When m-HfO2 (P21/c) with Ce on 6.25% of cation sites, arranged so the dopants fill neighbouring cation planes in turn, the planes normal to the polar phase's b axis (stress-free, Hf30Ce2O64 cell) is calculated with DFT (PBEsol), the smallest of the three pseudocubic lattice parameters is 5.127 Å, the second-longest pseudocubic lattice parameter is 5.198 Å and the largest pseudocubic lattice parameter is 5.290 Å.